1. AuInGa [R3̄m]: r²SCAN bulk modulus B_0 73 GPa
2. LiLuPt₂Be₈ [R3m]: r²SCAN bulk modulus B_0 141 GPa
3. Ti₄Ge₂N₇ [R3̄m]: r²SCAN+rVV10 bulk modulus B_0 152 GPa
4. PbGeF₆ [R3̄]: r²SCAN bulk modulus B_0 56 GPa
5. Pt₂VO₆ [C2/m]: r²SCAN+U bulk modulus B_0 184 GPa
6. AlS [C2/m]: r²SCAN bulk modulus B_0 17 GPa
7. LiPt2Al4 [R-3m]: GGA-PBEsol bulk modulus B_0 136 GPa
8. Sc₃Pt₂AuSiSb₂ [Imm2]: r²SCAN bulk modulus B_0 117 GPa